fluorinated wurtzite ZnO(10-10) (F coverage 11.9 nm⁻²), surface Zn atom (bonded to 2 O and F, and to F of the adsorbate; 2.6 Å below the adsorbate-free surface's top heavy atom) beside intact adsorbed MoF6, surface coverage 0.75 nm⁻² by r²SCAN ΔSCF on r²SCAN+rVV10 geometries (remark: its lab check passed, but had no case like this; the surface is metastable, as it has a lower form; partly dissociated, with a bond stretched by over 18%; its calibration, in a metal, may not carry over; at best metastable, as a reacted form is lower; a bond of the surface opens) => binding energy Eb of the zinc 2p3/2 level with respect to the vacuum level of the surface without adsorbates (calibrated to one measured line) 1028.83 eV